Compound, Space group, Method, ε_1 at 633 nm, Dielectric loss factor ε″ at 633 nm wavelength
Sc₂RhSi₂, "P4/mbm, #127", DFT-r2SCAN, 9.9, 15
Y₃ZrPt₁₂, "P4/mmm, #123", DFT-r2SCAN, 24, 29
Pu, "P6₃/mmc, #194", DFT-r2SCAN, -12, 31
Sc₂RuIn₃, "P6₃/mmc, #194", DFT-r2SCAN, 0.31, 22
La₄Bi₂SbN₂, "C2/m, #12", r2SCAN+rVV10, 2.8, 17
Ti₂NbP₂, "P4/mbm, #127", DFT-r2SCAN, -1.2, 17
YNi2Si, Pnma, DFT-r2SCAN, -3.4, 23
PdPtSn₂, "P2₁/m, #11", DFT-r2SCAN, -11, 17
Ti₈Si₂C₃N₃, "P3̄m1, #164", DFT-r2SCAN, -4.0, 25
TiIrGa₅, "P4/mmm, #123", DFT-r2SCAN, 5.5, 19
SrAu₄Zn₂, "I4/mmm, #139", DFT-r2SCAN, -13, 28
La₆Ag₃N₂, "I4/mmm, #139", DFT-r2SCAN, -3.8, 7.9
Ti₃SiC₂, "P6₃/mmc, #194", DFT-r2SCAN, 3.2, 21
FeCo2Zn, P4/mmm, DFT-r2SCAN, -7.4, 22
Ba₂Au₁₅Sn₂, "R3̄m, #166", DFT-r2SCAN, -8.6, 13
La₂Ir, "P4₂/mnm, #136", DFT-r2SCAN, -7.7, 13
LaNiPdGa, R3m, DFT-r2SCAN, -2.8, 17
Ba₂Cu₃AgSb₄, "P4̄m2, #115", r2SCAN+rVV10, 9.1, 7.5
TiMnPt2Ga2, P-3m1, DFT-r2SCAN, -2.1, 18
Mn₃Co, "Immm, #71", DFT-r2SCAN, 12, 23
YPtAsO, "P4/nmm, #129", DFT-r2SCAN, 4.3, 1.2
LaMg₂Pd, "Cmcm, #63", DFT-r2SCAN, -9.2, 21
LaGaAl, P-6m2, DFT-r2SCAN, 4.6, 15
BiMoS, "C2/m, #12", r2SCAN+rVV10, 12, 18